Crystal  System  Method  Remark  Result
Ru(0001) surface with a 1/4 ML p(2×2) oxygen adlayer in hcp hollow sites  S atom (in CH3O3S; bonded to 3 O and C) of reacted MeSO3H (split into CH3O3S (on Ru) and H (on O)), areal coverage of 0.99 per square nanometer  r²SCAN ΔSCF on r²SCAN+rVV10 geometries  not checked against measurements; other products may be lower  core-level S 2p3/2 binding-energy shift (relative to S bonded to 3 O and C in gaseous MeSO3H, after adding the adsorbate-free surface's work function) -1.15 eV; initial-state part of the S 2p3/2 shift (relative to S bonded to 3 O and C in gaseous MeSO3H, after adding the adsorbate-free surface's work function) 1.41 eV; final-state (screening) part of the S 2p3/2 shift (relative to S bonded to 3 O and C in gaseous MeSO3H, after adding the adsorbate-free surface's work function) -2.56 eV
a-SiO2 (4.1 OH/nm²)  S atom (in C2H5S; bonded to C, and to Si of the surface) of the adsorbed product of the step OH* + EtSH → SEt* + H2O, areal coverage of 0.69 per square nanometer  PBEsol ΔSCF on r²SCAN+rVV10 geometries  not checked against measurements; one small patch, and a learned potential made the glass; the surface is metastable, as it has a lower form; the product may have lower forms  core-level S 2p3/2 binding-energy shift (relative to S bonded to H and C in gaseous EtSH) -0.83 eV
a-Al2O3 (7.2 OH/nm²)  S atom (bonded to 3 O and C) of intact adsorbed MeSO3H, areal coverage of 0.90 per square nanometer  HSE06 ΔSCF on r²SCAN+rVV10 geometries  not checked against measurements; one small patch, and a learned potential made the glass; the surface is metastable, as it has a lower form; at best metastable, as a reacted form is lower  core-level S 2p3/2 binding-energy shift (relative to S bonded to 3 O and C in gaseous MeSO3H) -0.50 eV
bare, unpassivated (110) NiAl  S atom (bonded to 2 Ni and 2 Al of the surface) of reacted SF4 (split into S (on Al and Ni), 2 × F (on Al and Ni) and 2 × F (on Al)), areal coverage of 1.08 per square nanometer  RPBE ΔSCF on r²SCAN+rVV10 geometries  not checked against measurements; other products may be lower  core-level S 2p3/2 binding-energy shift (relative to S bonded to 4 F in gaseous SF4, after adding the adsorbate-free surface's work function) -10.92 eV
bare Rh(111)  S atom (bonded to O and 2 Cl, and to Rh of the surface) of intact adsorbed SOCl2, coverage 1.01 per nm²  RPBE ΔSCF on r²SCAN+rVV10 geometries  not checked against measurements; at best metastable, as a reacted form is lower  core-level S 2p3/2 binding-energy shift (relative to S bonded to O and 2 Cl in gaseous SOCl2, after adding the adsorbate-free surface's work function) -3.90 eV
unpassivated silicon (100) in the p(2×2) tilted-dimer structure  S atom (in FS; bonded to F, and to Si of the surface) of reacted SF4 (split into FS (on Si) and 3 × F (on Si)), areal coverage of 0.85 per square nanometer  r²SCAN ΔSCF on r²SCAN+rVV10 geometries  not checked against measurements; other products may be lower; less sure, as electrons probably drifted into a level that the hole pulls down  core-level S 2p3/2 binding-energy shift (relative to S bonded to 4 F in gaseous SF4) -9.29 eV; final-state (screening) part of the S 2p3/2 shift (relative to S bonded to 4 F in gaseous SF4) -3.59 eV
bare Mo(110) slab  S atom (bonded to H and C, and to 2 Mo of the surface) of intact adsorbed EtSH, areal coverage of 0.89 per square nanometer  r²SCAN ΔSCF on r²SCAN+rVV10 geometries  not checked against measurements; at best metastable, as a reacted form is lower  core-level S 2p3/2 binding-energy shift (relative to S bonded to H and C in gaseous EtSH, after adding the adsorbate-free surface's work function) -0.51 eV; initial-state part of the S 2p3/2 shift (relative to S bonded to H and C in gaseous EtSH, after adding the adsorbate-free surface's work function) 2.81 eV; final-state (screening) part of the S 2p3/2 shift (relative to S bonded to H and C in gaseous EtSH, after adding the adsorbate-free surface's work function) -3.32 eV
hydroxylated (001) surface of anatase TiO2 with 4.7 terminal OH groups per nm²  S atom (in C2H5S; bonded to C, and to Ti of the surface; accepting an H bond from O) of the adsorbed product of the step OH* + EtSH → SEt* + H2O, areal coverage of 0.78 per square nanometer  r²SCAN ΔSCF on r²SCAN+rVV10 geometries  not checked against measurements; the real surface's full reconstruction is left out; the product may have lower forms  core-level S 2p3/2 binding-energy shift (relative to S bonded to H and C in gaseous EtSH) -2.12 eV; initial-state part of the S 2p3/2 shift (relative to S bonded to H and C in gaseous EtSH) 0.29 eV; final-state (screening) part of the S 2p3/2 shift (relative to S bonded to H and C in gaseous EtSH) -2.41 eV
bare Co(0001) slab  S atom (bonded to 3 Co of the surface) of reacted H2S (split into S (on Co) and 2 × H (on Co)), areal coverage of 1.19 per square nanometer  r²SCAN ΔSCF on r²SCAN+rVV10 geometries  not checked against measurements; other products may be lower  core-level S 2p3/2 binding-energy shift (relative to S bonded to 2 H in gaseous H2S, after adding the adsorbate-free surface's work function) -4.38 eV; initial-state part of the S 2p3/2 shift (relative to S bonded to 2 H in gaseous H2S, after adding the adsorbate-free surface's work function) 0.38 eV; final-state (screening) part of the S 2p3/2 shift (relative to S bonded to 2 H in gaseous H2S, after adding the adsorbate-free surface's work function) -4.76 eV
bare Cu(111) slab  S atom (in OS; bonded to O, and to 2 Cu of the surface) of reacted SOCl2 (split into OS (on Cu) and 2 × Cl (on Cu)), areal coverage of 1.14 per square nanometer  RPBE ΔSCF on r²SCAN+rVV10 geometries  not checked against measurements; other products may be lower  core-level S 2p3/2 binding-energy shift (relative to S bonded to O and 2 Cl in gaseous SOCl2, after adding the adsorbate-free surface's work function) -7.18 eV
adsorbate-free CoSi2(111) cut to expose an intact Si-Co-Si sandwich layer  S atom (in FS; bonded to F, and to Si and Co of the surface) of reacted SF4 (split into FS (on Co and Si) and 3 × F (on Si)), areal coverage of 0.91 per square nanometer  PBEsol ΔSCF on r²SCAN+rVV10 geometries  not checked against measurements; other products may be lower  core-level S 2p3/2 binding-energy shift (relative to S bonded to 4 F in gaseous SF4, after adding the adsorbate-free surface's work function) -8.68 eV
(2×1)-reconstructed Si0.5Ge0.5(100) with each dimer atom capped by a single H  S atom (in F4S, which has no bond to the surface; bonded to 4 F) of reacted SF6 (split into F4S (with no bond to the surface) and 2 × F (on Si)), areal coverage of 0.82 per square nanometer  HSE06 ΔSCF on r²SCAN+rVV10 geometries  not checked against measurements; one random arrangement of the alloy; other products may be lower; less sure, as electrons probably drifted into a level that the hole pulls down; a charge-transfer final state, so the main line may lie higher  core-level S 2p3/2 binding-energy shift (relative to S bonded to 6 F in gaseous SF6) -5.99 eV
bare Ir(111) slab  S atom (bonded to 4 F, and to Ir of the surface) of intact adsorbed SF4, areal coverage of 0.98 per square nanometer  PBEsol ΔSCF on r²SCAN+rVV10 geometries  not checked against measurements; at best metastable, as a reacted form is lower  core-level S 2p3/2 binding-energy shift (relative to S bonded to 4 F in gaseous SF4, after adding the adsorbate-free surface's work function) -3.31 eV
a-HfO2 (6.7 OH/nm²)  S atom (bonded to H and C, and to Hf of the surface) of intact adsorbed MeSH, areal coverage of 0.84 per square nanometer  r²SCAN ΔSCF on r²SCAN+rVV10 geometries  not checked against measurements; one small patch, and a learned potential made the glass  core-level S 2p3/2 binding-energy shift (relative to S bonded to H and C in gaseous MeSH) -0.99 eV; initial-state part of the S 2p3/2 shift (relative to S bonded to H and C in gaseous MeSH) 0.69 eV; final-state (screening) part of the S 2p3/2 shift (relative to S bonded to H and C in gaseous MeSH) -1.68 eV